[r2SCAN+rVV10] RbTiO(NO3)3 in P21: V/N = 13.7 A^3/atom
[rev-vdW-DF2] Bi2PTe3IBr2 in P31m, #157: V/N = 33.9 A^3/atom
[DFT-r2SCAN] LiBa2AlS4 in P21/m: V/N = 25.0 A^3/atom
[r2SCAN+rVV10] Sr2GeAs4 in I-42d, #122: V/N = 27.2 A^3/atom
[DFT-r2SCAN] Sr(BrO3)2 in P21: V/N = 16.9 A^3/atom
[DFT-r2SCAN] Sc2NbN3 in P-3m1, #164: V/N = 11.0 A^3/atom
[DFT-r2SCAN] Sc2MgTiB4N2 in P2/m: V/N = 10.0 A^3/atom
[r2SCAN+U] MnTcO3 in Pnma, #62: V/N = 10.8 A^3/atom
[DFT-PBEsol] Ti2CuAl5 in P4/mmm, #123: V/N = 14.8 A^3/atom
[DFT-r2SCAN] Ti2WB2C2 in P-6m2, #187: V/N = 9.5 A^3/atom
[DFT-r2SCAN] Hf4C3 in R-3m, no spin: V/N = 14.2 A^3/atom
[optB86b-vdW] Tl2S3 (dithallium trisulfide) in P6_3mc, #186: V/N = 23.5 A^3/atom
[DFT-r2SCAN] GdCuO2 in R-3m: V/N = 16.0 A^3/atom
[r2SCAN+U] Li5CuO3 in Imm2, #44: V/N = 8.6 A^3/atom
[DFT-r2SCAN] CaCu4Zn2 in Pnma, #62: V/N = 14.8 A^3/atom
[DFT-r2SCAN] Pd3Zn4 in I4/mmm, #139: V/N = 13.9 A^3/atom